{"formula": "Ba2Ta2O7", "sg": "C2/m, No. 12", "xc": "DFT (r2SCAN)", "electron effective mass m* [m_e]": 0.55}